Task: estimate the LDA result for the (101̄0) facet of InP (No. 194) (t_film = 10.1 Å) (remark: doubtful: it includes the strain energy of another functional's geometry).
Answer: surface energy per unit area 0.80 J/m²
Experimentally, InP (F-43m) has a surface energy of 0.86 J/m² ((110) face, fracture surface energy).